Calculated properties

## EtOH adsorbed on AlN(0001), with three F for every four top Al atoms, molecular adsorption, coverage 1.00 nm⁻²
r²SCAN+rVV10 results
remark: the slab has an unscreened polarization field; a bond of the surface opens
shortest bond from adsorbate O to surface Al: 1.84 Å
shortest donor-H-to-acceptor distance in O-H···F hydrogen bonds from the adsorbate: 1.66 Å
largest change in carbon-oxygen bond length on adsorption: 0.053 Å
largest change in oxygen-hydrogen bond length on adsorption: 0.030 Å
largest change in carbon-hydrogen bond length on adsorption: -0.014 Å